{"formula": "nitrogen substituting for oxygen together with added fluorine near the amorphous Al2O3/amorphous InGaZnO4 interface", "case": "2.5 Å from interface 1 on the amorphous InGaZnO4 side", "xc": "DFT-r2SCAN", "remark": "one site in one model; includes a wider rearrangement of the stack; its depth differs with its charge; not checked against measurements", "binding energy (positive if bound) relative to interstitial F 6.3 Å into the amorphous InGaZnO4 (Fermi level at the VBM of amorphous InGaZnO4) [eV]": -0.60, "binding energy (positive if bound) relative to interstitial F 6.3 Å into the amorphous InGaZnO4 (Fermi level at mid-gap of amorphous InGaZnO4) [eV]": 0.62}